DFT results

According to BLYP, MoSeTe [Imm2] (Imm2 order with 65% unlike pairs) has a harmonic average of the effective mass of holes over crystal directions of 1.360 mₑ.
At the DFT-LDA level, BAl5N5P [P3m1, #156] (uniaxial strain ∥ [0001]: +2.4%, transverse dimensions constant) shows a harmonic average of the effective mass of holes over crystal directions of 0.394 mₑ, an E_strained − E_unstrained of 6.790 meV atom⁻¹ and a uniaxial stress (tension positive) of 9.079 GPa.
According to GGA-PBEsol, SrSc2ZrO6 [P2_1/c, #14] has a harmonic average of the effective mass of holes over crystal directions of 2.445 mₑ.
According to r²SCAN, Ruddlesden-Popper Sr2ZrO4 [I4/mmm] (+0.8% biaxial strain in the (001) plane) has a harmonic average of the effective mass of holes over crystal directions of 1.530 mₑ, an E_strained − E_unstrained of 1.408 meV atom⁻¹ and an average in-plane normal stress (+ tensile, − compressive) of 2.033 GPa.
According to GGA-PBE, fluorite MgF2 [Fm-3m] (-3% uniaxial strain along [110]) (remark: doubtful) has a harmonic average of the effective mass of holes over crystal directions of 2.012 mₑ.
At the r²SCAN level, In2GaAlAs3P [Cm, #8] (+2.4% (001) biaxial strain) shows a harmonic average of the effective mass of holes over crystal directions of 0.150 mₑ.
According to GGA-PBEsol, spinel Sn3N4 [Fd-3m] (at 6 GPa) (remark: doubtful) has a harmonic average of the effective mass of holes over crystal directions of 0.773 mₑ.
According to DFT-LDA, ScAgBr4 [P2/m, #10] has a harmonic average of the effective mass of holes over crystal directions of 0.937 mₑ.
At the GGA-PBE level, a 2D form of W2Mo2S7Se (isotropic in-plane strain of +0.5%) (remark: doubtful) shows a harmonic average of the effective mass of holes over crystal directions of 2.879 mₑ.
At the GGA-PBEsol level, CdPtH6 [R-3, #148] (at 3 GPa) (remark: doubtful) shows a harmonic average of the effective mass of holes over crystal directions of 0.491 mₑ.
According to r²SCAN, TaVNb2O10 [Cm, #8] (at 5 GPa) (remark: doubtful: the cells may differ in a second way, such as a distortion that only some of them made, so their differences needn't come from the stated change) has a harmonic average of the effective mass of holes over crystal directions of 1.973 mₑ.
According to GGA-PBE, Ca2ZrTiO6 [P4/mmm, #123] (in the Sr2ZrTiO6 lattice) (remark: doubtful) has a harmonic average of the effective mass of holes over crystal directions of 1.490 mₑ.